| formula | space group | case | theory | remark | surface energy σ [J/m2] |
|---|---|---|---|---|---|
| iron hafnium fluoride (Fe₂HfF₈) | #121 | (110) facet, thickness t = 10.4 Å | GGA-PBEsol | doubtful: the cell isn't fully relaxed | 0.71 |
| Cd₃SSe₂ | #9 | (010) facet, thickness t = 6.4 Å | r²SCAN | - | 0.43 |
| vanadium carbide (V₃C) | #62 | (010) facet, thickness t = 16.4 Å | r²SCAN | - | 3.24 |
| NiAgCu₂ intermetallic | #139 | (100) facet, thickness t = 9.3 Å | HSE | doubtful: it includes the strain energy of another functional's geometry | 1.33 |
| tungsten molybdenum carbide (WMoC) | #164 | (101̄0) facet, thickness t = 7.9 Å | LDA | doubtful: it includes the strain energy of another functional's geometry | 3.64 |
| scandium gallium oxide (Sc₄Ga₂O) | #139 | (100) facet, thickness t = 6.3 Å | r²SCAN | - | 1.45 |
| Ta5W4 | I4/mmm | (110) surface, 13.7 Å film | PET-OMAD-S (machine-learned potential) | - | 2.91 |
| potassium calcium bromide (KCaBr₃) | #148 | (112̄0) facet, thickness t = 7.6 Å | HSE12 | doubtful: it includes the strain energy of another functional's geometry | 0.18 |
| Hf₅Ru₄Co intermetallic | #123 | (110) facet, thickness t = 9.1 Å | HSE | doubtful: it includes the strain energy of another functional's geometry | 2.43 |
| Y₃Sn₇ intermetallic | #65 | (100) facet, thickness t = 8.7 Å | LDA | doubtful: it includes the strain energy of another functional's geometry | 0.95 |
| SrCa₂Ga₂ intermetallic | #127 | (101) facet, thickness t = 7.7 Å | HSE | doubtful: it includes the strain energy of another functional's geometry | 0.63 |
| TaNbW2 | Fm-3m | (110) surface, 11.3 Å film | HISS | doubtful: it includes the strain energy of another functional's geometry | 3.31 |
| YAlSi | I41md | (110) surface, 4.3 Å film | GGA-PBEsol | - | 1.29 |
| Hg3ZnSe4 | I-42m | (100) surface, 15.0 Å film | GGA-PBEsol | - | 0.46 |
| MgB2C2 | Pnnm | (001) surface, 6.9 Å film | HSE | - | 2.75 |
| BaSrCrO4 | P21/m | (010) surface, 8.7 Å film | HISS | doubtful: it includes the strain energy of another functional's geometry | 0.54 |
| NaHS | #160 | (112̄0) facet, thickness t = 6.6 Å | PET-MAD-S 1.6 (machine-learned potential) | - | 0.31 |
| Hf2Mn3Ge | P63/mmc | (10-10) surface, 12.8 Å film | GGA-PBEsol | - | 2.75 |
| chalcopyrite CuGaSe2 | I-42d | (110) surface, 5.9 Å film | PBEsol+D3 | - | 0.67 |
| Heusler GdCu₂In | - | (110) facet, thickness t = 9.3 Å | HSE | doubtful: it includes the strain energy of another functional's geometry | 1.23 |
| YB₂C₂ | #140 | (101) facet, thickness t = 10.6 Å | HSE | doubtful: it includes the strain energy of another functional's geometry | 1.80 |
| lanthanum platinum germanide (LaPt₂Ge) | #62 | (110) facet, thickness t = 7.7 Å | r²SCAN | - | 1.09 |
| RuRh2Ga3 | P-3m1 | (10-10) surface, 7.3 Å film | GGA-PBEsol | - | 2.17 |
| aluminum bismuth sulfide (AlBiS₂) | #166 | (112̄0) facet, thickness t = 7.0 Å | r2SCAN+SOC | doubtful: it includes the strain energy of another functional's geometry | 0.28 |